Simulation summary

## β-Si3N4 in P63/m, C on Si's site next to Ti on Si's site, net spin 1 μB at charge -1 and 0 μB at charge -2, in a metastable form at charge -1
DD-r2SCAN + one-dimensional multiphonon theory with HSE06 coupling results
remark: the spin is unsure; a lower electronic state was found; depends on where the coupling is taken; such values missed their lab check badly, and real capture can be far faster
electron trapping cross-section at room temperature, direct multiphonon mechanism, trap charge -1 before capture: 5.4e-22 cm²